Simulation summary

Crystal	System	Functional	Remark	Result
Ru(0001) with a quarter monolayer of atomic oxygen adsorbed at hcp hollows in a (2×2) arrangement	Cl atom (bonded to W; one of 2 alike) of intact adsorbed WOCl4, coverage 0.99 per nm²	PBEsol ΔSCF on r2SCAN+rVV10 geometries	not checked against measurements; at best metastable, as a reacted form is lower	Cl 2p3/2 BE shift (after adding the work function of the surface without adsorbates, reference: Cl attached to W in WOCl4 vapor) -2.68 eV
bare Rh(111) slab	Ti atom (bonded to 4 I, and to 4 Rh of the surface) of intact adsorbed TiI4, coverage 1.01 per nm²	PBEsol ΔSCF on r2SCAN+rVV10 geometries	its lab check passed, but had no case like this; partly dissociated, with a bond stretched by over 18%; its calibration, in a metal, may not carry over; at best metastable, as a reacted form is lower; less sure for a transition metal in a compound	Ti 2p3/2 core-level binding energy relative to EF (calibrated against one experimental peak) 454.42 eV
interstitial hydrogen in amorphous indium tungsten oxide (In:W = 5:1)	mean over samples	hybrid DFT (HSE06)	a learned potential made the glass; the activation energy is too high, to judge by measurements on In-Ga-Zn oxides	percolation barrier for migration, referenced to the deepest site, charge +1 1.39 eV
crystalline BAs (F-43m) containing 3.12 C_As impurities per hundred As sites (1.1×10²¹ cm⁻³)	periodic array of neutral dopants, at the undoped r2SCAN lattice, no spin-orbit coupling	HSE06 on r2SCAN geometries	this method missed its lab check	computed hole-induced band gap change in the pristine host (jellium model, equal carrier density) -0.014 eV; optical mass of the pristine host at the same hole density with compensating jellium 0.350 m_0; unscreened intraband plasma energy ħω_p of the undoped host cell charged with an equal number of holes in jellium 2.12 eV